Calculated properties

formula  space group  system  functional  remark  result  experiment
NaBr (sodium bromide)  F4̄3m  -  hybrid DFT (HSE06)  -  calculated least direct gap 5.44 eV  NaBr (Fm-3m): band gap = 7.7 eV (single crystal)
FeIr8  I4/mmm  (100) surface  DFT (r2SCAN)  -  surface energy 2.91 J/m²  -
K4Ba4Bi4HfSn3O24  I4mm  -  DFT (r2SCAN)  -  density 7.09 g/cm³; energy above competing phases 25 meV/atom; cohesive energy 4.63 eV/atom  -
Ca₃Cd₂As₂Se₂  R3̄m  -  DFT (r2SCAN)  -  electronic permittivity by r2SCAN 7.62  -
CsKNaPO4  P213  -  DFT (r2SCAN)  -  volume 17.1 Å³ per atom  -
Gd₂LuMg₂Si₃O₁₁N  I4̄  -  DFT (r2SCAN)  -  density 6.09 g/cm³; energy above competing phases 26 meV/atom; cohesive energy 6.49 eV/atom  -
Sc2Co3Ga  P63/mmc  -  DFT (PBEsol)  -  bulk modulus 157 GPa  -
RbK₂NaMg₆Sn₂O₁₂(001) slab  C2/m  -  DFT (r2SCAN)  -  semilocal ionisation energy 1.19 eV; semilocal electron affinity -2.84 eV  -
Lu8O11  P1  (3-11) surface  DFT (r2SCAN)  -  surface energy 1.09 J/m²  -
Cs₂Ni₃C₁₄Te₄  P6/m  -  DFT (r2SCAN)  -  net moment 0.00 μB per atom  -
Hf₃GaN (hafnium gallium nitride)  Cmcm  -  DFT (r2SCAN)  -  density 12.60 g/cm³; energy above competing phases -46 meV/atom; cohesive energy 6.47 eV/atom; states at Fermi level 0.47 per eV per atom  -
Mg₂Zr₅N₈ (magnesium zirconium nitride)  F222  -  DFT (r2SCAN)  -  density 5.48 g/cm³; energy above competing phases 45 meV/atom; cohesive energy 6.34 eV/atom  -
(NH4)2Cd4ClF9  P21/m  -  DFT (r2SCAN)  -  calculated band gap with spin-orbit coupling 3.73 eV  -
intermetallic LaPd₂  Fd3̄m  -  DFT (r2SCAN)  -  calculated band gap 0.00 eV  -
LaMg₂P₂ (lanthanum magnesium phosphide)  P3̄m1  -  DFT (r2SCAN)  -  net moment 0.00 μB per atom  -
NaO₂ (sodium oxide)  Cmcm  -  DFT (r2SCAN)  -  bulk modulus 48 GPa  -
NaSrPaZrO₆  Pc  -  DFT (r2SCAN)  -  volume 14.3 Å³ per atom  -
NaWS₃ (sodium tungsten sulfide)  P1̄  neutral tungsten vacancy defect (v_{W}), W-rich growth conditions  r2SCAN+rVV10  -  defect formation energy 3.38 eV  -
intermetallic YPt₅Al(112) slab  P4/mmm  -  DFT (r2SCAN)  -  work function 4.72 eV  -
Na₃AlTe₃ (sodium aluminum telluride)  P2₁/c  -  hybrid DFT (HSE06)  -  calculated least direct gap 2.99 eV; calculated band gap with spin-orbit coupling 2.75 eV  -
Ni₃₄Zn₁₂N₁₁ (nickel zinc nitride)  P4/mmm  -  DFT (r2SCAN)  -  density 8.02 g/cm³; energy above competing phases 46 meV/atom; cohesive energy 4.14 eV/atom; states at Fermi level 0.67 per eV per atom  -
TaSi2  Fddd  -  DFT (r2SCAN)  -  mean surface energy of the equilibrium shape 1.92 J/m²; share of the equilibrium shape on its main form of face 41 %; flatness of the equilibrium shape 1.09; elongation of the equilibrium shape 1; sphericity of the equilibrium shape 0.95; formation energy of a 5 nm particle -0.206 eV per atom  -
NdAgTi2O6  Pmc21  Al on Ti's site  the study of a defect in HSE06 (on r2SCAN's structures)  4f levels left out  defect's donor level by HSE06, below the conduction-band bottom 3.52 eV; defect's acceptor level by HSE06, above the valence-band top 0.54 eV; defect's deepest level by HSE06, from the nearer band edge 0.54 eV  -
Nb₂TeSe₃I₄  Pc  -  G₀W₀@r2SCAN (with r2SCAN's spin-orbit coupling added)  -  calculated least direct gap by G0W0 with spin-orbit coupling 1.55 eV; calculated excess of the least direct gap over the band gap by G0W0 with spin-orbit coupling 0.00 eV  -